{"compound": "the reaction H2* → 2 H* on Ru(0001) precovered with 1.3 PhEt per nm²", "system": "1.59 nm² cell, PhEt: ethylbenzene", "method": "RPBE//rev-vdW-DF2", "remark": "the clean surface's cell may differ in width", "TS energy shift, covered minus clean surface, gas-referenced [eV]": 0.21}
{"compound": "CO2(ads) → CO(ads) + O(ads) on Rh(211) at an O precoverage of 15.0 nm⁻²", "system": "surface cell area 1.07 nm²", "method": "rev-vdW-DF2", "remark": "this method missed its lab check on clean surfaces' barriers; the barrier may be too high, as the path starts above the reactants' lowest state; the layer rearranges into a higher form than its reference, and a lower one may exist; the search may have missed a lower arrangement of the layer; it binds differently on the clean surface", "TS energy shift, covered minus clean surface, gas-referenced [eV]": 2.35}
{"compound": "reaction Cu(dmap)2* → Cu(CH3N(CH3)CH2C(CH3)O)(dmap)* + H* on Al-terminated θ-CuAl2(001) precovered with 1.1 dmap per nm²", "system": "1.83 nm² cell, dmap: 1-dimethylamino-2-propoxide", "method": "rev-vdW-DF2", "remark": "this method missed its lab check on clean surfaces' barriers; the surface itself rearranges; it binds differently on the clean surface", "TS energy shift, covered minus clean surface, gas-referenced [eV]": 0.58}
{"compound": "reaction Ir(acac)3* → Ir(CH3C(O)CC(CH3)O)(acac)2* + H* on Ir(111) precovered with 5.0 O per nm²", "system": "1.61 nm² cell, acac: acetylacetonate", "method": "RPBE//rev-vdW-DF2", "TS energy shift, covered minus clean surface, gas-referenced [eV]": 1.06}
{"compound": "reaction MoH2Cp2* + H* → MoHCp2* + H2* on Mo(110) precovered with 11.4 H per nm²", "system": "surface cell area 1.75 nm²", "method": "r²SCAN+rVV10//rev-vdW-DF2", "remark": "the same calculation in rev-vdW-DF2 missed its lab check on clean surfaces' barriers; the barrier may be far too high, as the path may not begin at the reactant's lowest pose; the clean surface's value is doubtful; the clean surface's cell may differ in width", "TS energy shift, covered minus clean surface, gas-referenced [eV]": 1.08}
{"compound": "reaction Ni(CH2CHCH2)(Cp)* → Ni(CH2CHCH2)* + (Cp)* on Ni/Si-terminated NiSi(111) precovered with 2.6 Si per nm²", "system": "surface cell area 1.16 nm²", "method": "optB88-vdW//rev-vdW-DF2", "remark": "the same calculation in rev-vdW-DF2 missed its lab check on clean surfaces' barriers; the clean surface was searched harder than the layer; DFT didn't follow the whole path; the clean surface's value is doubtful; it binds differently on the clean surface", "TS energy shift, covered minus clean surface, gas-referenced [eV]": 0.50}
{"compound": "the reaction Ni(iPr-amd)2* → Ni(CH3CH(CH2)NC(CH3)NCH(CH3)CH3)(iPr-amd)* + H* on Al/Ni-terminated NiAl(110) precovered with 7.3 CH3 per nm²", "system": "1.64 nm² cell, iPr-amd: N,N'-diisopropylacetamidinate", "method": "RPBE//rev-vdW-DF2", "remark": "the clean surface was searched harder than the layer; it binds differently on the clean surface", "TS energy shift, covered minus clean surface, gas-referenced [eV]": 1.17}
{"compound": "SiH2Cl2* dissociation to SiHCl2* + H* over Si-precovered, Si-terminated CoSi2(111) (16.1 adatoms/nm²)", "system": "surface cell area 1.12 nm²", "method": "r²SCAN+rVV10//rev-vdW-DF2", "remark": "the same calculation in rev-vdW-DF2 missed its lab check on clean surfaces' barriers; the clean surface's value is doubtful; it binds differently on the clean surface", "TS energy shift, covered minus clean surface, gas-referenced [eV]": 0.33}
{"compound": "elementary reaction TiI4* → TiI3* + I* on the Si-terminated (111) surface of C54-phase TiSi2 at a preadsorbed Ti coverage of 17.6 nm⁻²", "system": "surface cell area 1.36 nm²", "method": "optB88-vdW//rev-vdW-DF2", "remark": "the same calculation in rev-vdW-DF2 missed its lab check on clean surfaces' barriers; the clean surface's value is doubtful", "TS energy shift, covered minus clean surface, gas-referenced [eV]": -4.87}
{"compound": "MoO2Cl2* dissociation into MoO2Cl* and Cl* on the Si-terminated (112) surface of tetragonal MoSi2 with 12.1 preadsorbed O atoms per nm²", "system": "surface cell area 1.24 nm²", "method": "r²SCAN+rVV10//rev-vdW-DF2", "remark": "the same calculation in rev-vdW-DF2 missed its lab check on clean surfaces' barriers; the layer has a lower arrangement that the search missed; the saddle has no imaginary mode on a rigid slab; the surface itself rearranges; the layer rearranges into a higher form than its reference, and a lower one may exist; may include a further rebuilding of the surface; DFT didn't follow the whole path; it binds differently on the clean surface", "TS energy shift, covered minus clean surface, gas-referenced [eV]": 3.58}